Simulation summary

Mg2SiGeP2As2 (space group P1, triclinic), P1-type order, 50% pairs of dissimilar atoms
functional: MS1
remark: doubtful: it includes the strain energy of another functional's geometry
energy measured from that of the C2 ordering with an unlike-pair fraction of 67%: 2.679 meV per atom